Simulation summary

Within ωB97M-V/SMD//B3LYP-D4 with no outer waters, the [Cu(NO3)3]²⁻ dianion in the aqueous phase (distorted trigonal planar, singlet, ligand bound by 3 O; ligand, in any protonation state: nitrate) is found to have a smallest Wiberg bond order of the Cu–O bonds to the ligand of 0.09 and a WBI_max(Cu–O_ligand) of 0.16.